First-principles data

Crystal, System, Functional, Remark, Result
chlorine-terminated Si(110) surface, "reaction GeH2(g) + Cl* → GeH2Cl* (insertion in a surface bond) at a surface Si atom, cell cross-section 1.25 nm² parallel to the surface", transition-state theory on HSE06-D3(BJ)//r²SCAN+rVV10, not checked against measurements; includes the strain of a crowded layer, "log10 r (r in s⁻¹ per free site), from the gas phase at 1 Torr and 400 °C -0.2; log10 r (r in s⁻¹ per free site), from the gas phase at 1 Torr and 600 °C 0.2; log10 r (r in s⁻¹ per free site), from the gas phase at 1 Torr and 800 °C 0.4; log10 r (r in s⁻¹ per free site), from the gas phase at 1 Torr and 1000 °C 0.6; log₁₀ of the first-order rate constant for reaction from the adsorbed state, in s⁻¹, at 400 °C 6.7; log₁₀ of the first-order rate constant for reaction from the adsorbed state, in s⁻¹, at 600 °C 7.7"
α-cristobalite SiO2(101) with 4.9 single silanols per nm², "etch step (*O)SiF3 + H2(g) → *OH + SiHF3(g) (H2 breaking the last Si-O back bond; once the site has reacted with 2 HF), 1.63 nm² cell", transition-state theory on HSE06-D3(BJ)//r²SCAN+rVV10 with a CCSD(T) cluster correction, r2SCAN+rVV10 missed its lab check on barriers, log₁₀ of the barrier-crossing rate (s⁻¹ per free site) from the gas phase at 25 °C and 1 Torr -41.4; log₁₀ of the barrier-crossing rate (s⁻¹ per free site) from the gas phase at 250 °C and 1 Torr -22.7; log₁₀ of the barrier-crossing rate (s⁻¹ per free site) from the gas phase at 600 °C and 1 Torr -12.8